Calculated properties

We ran PBEsol on an anatase cell of 8 TiO2 units with 4 Ga and 4 Sb occupying Ti positions (lowest-energy configuration found, relaxed to zero stress, space group P2/c, parent anatase axes with a ≤ b, single domain at 0 K and constant strain) (remark: the same calculation in r2SCAN+rVV10 missed its lab check) and found that its permittivity between fields of ±1 MV/cm (along b) is 12.2, its polarization induced by 1 MV/cm (along b) is 0.99 μC/cm² and its energy density stored at 1 MV/cm (along b) is 0.50 J/cm³. When a (111) superlattice of perovskite SrTiO3 and CaTiO3 (2 and 2 cation planes in turn, stress-free, space group P-1, pseudocubic axes a ≤ b ≤ c, single domain at 0 K and fixed strain) is calculated with LDA (remark: the same calculation in r2SCAN+rVV10 missed its lab check; functionals disagree on whether it's polar; omits the quantum motion that keeps real SrTiO3 non-polar), the permittivity between fields of ±1 MV/cm (normal to the layers) is 207, the polarization induced by 1 MV/cm (normal to the layers) is 18.20 μC/cm² and the energy density stored at 1 MV/cm (normal to the layers) is 7.45 J/cm³. We ran LDA on the rutile phase of TiO2 ((110) film at +2% biaxial strain, space group Ima2, the ideal rutile cell's axes a ≤ b, single domain at 0 K and fixed strain) (remark: the same calculation in r2SCAN+rVV10 missed its lab check; functionals disagree on how polar it is; the cell is polar, so this may be a frozen ferroelectric's response; undoped rutile TiO2 comes out much too soft) and found that its permittivity between fields of ±1 MV/cm (normal to the film) is 110, its polarization induced by 1 MV/cm (normal to the film) is 9.62 μC/cm² and its energy density stored at 1 MV/cm (normal to the film) is 4.70 J/cm³. We ran PBEsol on the rutile phase of TiO2 ((100) film strained 25% of the way to the lattice of RuO2, space group Pnn2, the ideal rutile cell's axes, single domain at 0 K and fixed strain) (remark: the same calculation in r2SCAN+rVV10 missed its lab check; functionals disagree on whether it's polar; the cell is polar, so this may be a frozen ferroelectric's response; undoped rutile TiO2 comes out much too soft) and found that its permittivity between fields of ±1 MV/cm (normal to the film) is 314, its polarization induced by 1 MV/cm (normal to the film) is 27.70 μC/cm² and its energy density stored at 1 MV/cm (normal to the film) is 10.91 J/cm³. We ran r2SCAN+rVV10 with PBEsol's Born charges and ε∞ on rutile TiO2 with 2 Ga for Ti and 1 O vacancy in 8 formula units (lowest arrangement found, (110) film clamped to the lattice of MoO2, space group P1, the ideal rutile cell's axes a ≤ b, single domain at 0 K and fixed strain) (remark: this method missed its lab check; for one orientation of the dopants; the cell is polar, so this may be a frozen ferroelectric's response; undoped rutile TiO2 comes out much too soft) and found that its permittivity between fields of ±1 MV/cm (normal to the film) is 37.4, its polarization induced by 1 MV/cm (normal to the film, in the stiffer sense) is 3.15 μC/cm² and its energy density stored at 1 MV/cm (normal to the film, in the stiffer sense) is 1.56 J/cm³. When a (100)-oriented TiO2/HfO2 superlattice in the rutile structure (1 and 1 cation planes in turn, stress-free, space group Cmm2, the ideal rutile cell's axes, single domain at 0 K and fixed strain) is calculated with r2SCAN+rVV10 with PBEsol's Born charges and ε∞ (remark: this method missed its lab check; the cell is polar, so this may be a frozen ferroelectric's response; undoped rutile TiO2 comes out much too soft), the permittivity between fields of ±1 MV/cm (normal to the layers) is 36.2, the polarization induced by 1 MV/cm (normal to the layers) is 3.12 μC/cm² and the energy density stored at 1 MV/cm (normal to the layers) is 1.56 J/cm³. We ran PBEsol on the rutile phase of TiO2 ((001) film clamped to the lattice of IrO2, space group P42/mnm, the ideal rutile cell's axes a ≤ b, single domain at 0 K and fixed strain) (remark: the same calculation in r2SCAN+rVV10 missed its lab check; undoped rutile TiO2 comes out much too soft) and found that its permittivity between fields of ±1 MV/cm (normal to the film) is 298, its polarization induced by 1 MV/cm (normal to the film) is 26.27 μC/cm² and its energy density stored at 1 MV/cm (normal to the film) is 11.44 J/cm³. When SrTiO3 perovskite ((110) film clamped to the lattice of SrVO3, space group Imm2, pseudocubic axes a ≤ b, single domain at 0 K and fixed strain) is calculated with PBEsol (remark: the same calculation in r2SCAN+rVV10 missed its lab check; functionals disagree on whether it's polar; seems to include a switch that may be irreversible; the cell is polar, so this may be a frozen ferroelectric's response; omits the quantum motion that keeps real SrTiO3 non-polar), the permittivity between fields of ±1 MV/cm (normal to the film) is 267, the polarization induced by 1 MV/cm (normal to the film, in the stiffer sense) is 11.92 μC/cm² and the energy density stored at 1 MV/cm (normal to the film, in the stiffer sense) is 4.75 J/cm³. We ran r2SCAN+rVV10 with PBEsol's Born charges and ε∞ on the layered Ruddlesden-Popper perovskite Ba3Ti2O7 (stress-free, space group Fmm2, the ideal Ruddlesden-Popper cell's axes a ≤ b, single domain at 0 K and fixed strain) (remark: this method missed its lab check; functionals disagree on how polar it is; seems to include a switch that may be irreversible; the cell is polar, so this may be a frozen ferroelectric's response) and found that its permittivity between fields of ±1 MV/cm (along b) is 215, its polarization induced by 1 MV/cm (along b, in the stiffer sense) is 4.03 μC/cm², its energy density stored at 1 MV/cm (along b, in the stiffer sense) is 1.88 J/cm³, its polarization induced by 1 MV/cm (along b, in the softer sense) is 33.95 μC/cm² and its energy density stored at 1 MV/cm (along b, in the softer sense) is 2.64 J/cm³. We ran PBEsol on the layered Ruddlesden-Popper perovskite Sr2TiO4 (stress-free, space group I4/mmm, the ideal Ruddlesden-Popper cell's axes a ≤ b, single domain at 0 K and fixed strain) (remark: the same calculation in r2SCAN+rVV10 missed its lab check) and found that its permittivity between fields of ±1 MV/cm (along b) is 82.1, its polarization induced by 1 MV/cm (along b) is 7.18 μC/cm² and its energy density stored at 1 MV/cm (along b) is 3.47 J/cm³. When TiO2 in the rutile structure with Ge occupying 1 of the Ti sites in 8 formula units (monodomain epitaxial (110) film, misfit strain +2%, C2/m symmetry, a ≤ b in the ideal rutile setting, at 0 K and constant strain) is calculated with r2SCAN+rVV10 with PBEsol's Born charges and ε∞ (remark: this method missed its lab check; functionals disagree on whether it's polar; for one orientation of the dopants; the soft mode is very sensitive to the pseudopotentials; undoped rutile TiO2 comes out much too soft), the permittivity between fields of ±1 MV/cm (normal to the film) is 117, the polarization induced by 1 MV/cm (normal to the film) is 10.31 μC/cm² and the energy density stored at 1 MV/cm (normal to the film) is 4.89 J/cm³. When anatase TiO2 with 1 Ba for Ti and 2 interstitial H in 16 formula units (lowest arrangement found, stress-free, space group C2, the ideal anatase cell's axes a ≤ b, single domain at 0 K and fixed strain) is calculated with PBEsol (remark: the same calculation in r2SCAN+rVV10 missed its lab check), the permittivity between fields of ±1 MV/cm (along b) is 44.3, the polarization induced by 1 MV/cm (along b, in the stiffer sense) is 3.82 μC/cm², the energy density stored at 1 MV/cm (along b, in the stiffer sense) is 1.90 J/cm³, the polarization induced by 1 MV/cm (along b, in the softer sense) is 3.84 μC/cm² and the energy density stored at 1 MV/cm (along b, in the softer sense) is 1.91 J/cm³.